| Compound | Symmetry | System | Functional | Formation energy with the Fermi level at midgap [eV] |
|---|---|---|---|---|
| AuGeAs | C2, monoclinic | C_As, defect formation energy minimized over growth conditions | r2SCAN with HSE06 band edges | 3.10 |